DFT results

HSE06 predicts that Cd2Cs2OSe2 (C2/m) has an average distance from Cs to its 2 nearest neighbors of 3.137 Å.